First-principles data

Al2GaB3N6 [#8] | PET-OMat-S (machine-learned potential) | longitudinal sound velocity v_l (polycrystalline) 10.35 km/s | polycrystalline transverse sound velocity 5.908 km/s | Debye temperature from elastic wave velocities 958.3 K
ordered AlP0.25As0.5Sb0.25, thin (11-20)-oriented layer, about 8 Å thick (on the ordered crystal's own axes) | r²SCAN+D4 | electron affinity (EA) 4.19 eV
Hg2PbSnS4 [#65] | DFT (PBEsol) | DOS near E_F (about ±0.4 eV) 0.245 states/eV per atom | highest Gamma-point phonon wavenumber of the calculated cell 243.5 cm-1
Co2B (dicobalt boride) [#140], (101) surface plane, 6.4 Å film | WC | magnetic moment 0.71 μB/atom
NaLi3Nb4N8 [R-3m] | DFT (PBEsol) | average volume per atom 10.7 Å3/atom
ordered ZnSn0.5Si0.25Ge0.25N2 [#1] | r2SCAN meta-GGA | mean interatomic distance between silicon and its 4 nearest neighbouring atoms 1.759 Å
InAs [R-3m], under +0.8% of biaxial strain in the (111) plane | DFT (PBEsol) | unit-cell parameter a 4.030 Å | lattice constant c 9.706 Å
Se5S [P1] | rev-vdW-DF2 | unit cell dimension b 6.477 Å | lattice constant c 6.536 Å
Co3NiSi2 [Pm] | r2SCAN meta-GGA | DOS near E_F (about ±0.4 eV) 0.526 states/eV per atom | spin polarization near the Fermi level -26.99 % | maximum site-projected spin moment 1.127 μ_B
(100) D023 zirconium trialuminide surface [#139], 10.0 Å film | DFT-LDA (remark: doubtful: it includes the strain energy of another functional's geometry) | surface energy γ 1.96 J/m2
CdZn2Te3 [#156] | DFT (PBE) | unit-cell parameter a 4.466 Å | lattice constant c 11.01 Å
PbSb2O6-type strontium metaantimonate, neutral O self-interstitial (O_i), 27-atom cell, from the pure elements | PW91 (remark: doubtful: it includes the strain energy of another functional's geometry) | ΔE_f 1.46 eV
zinc-blende GaSb [F-43m], (110) surface, 6.5 Å film | MACE-MPA-0 (machine-learned potential) | surface energy γ 0.42 J/m2
ordered In0.5Ga0.25Al0.25P [#8], neutral antisite P on the Ga sublattice (P_Ga) (site 1 of 2), 32-atom cell, from the pure elements | DFT (PBEsol) (remark: doubtful) | ΔE_f 2.36 eV
HfSiO4 [Pmn21], neutral O interstitial, 48-atom cell, from the pure elements | DFT (PBEsol) | ΔE_f 1.78 eV
Fe3Sn [Fm-3m], (110) surface, 8.4 Å film | SevenNet-0 (machine-learned potential) | surface energy γ 1.10 J/m2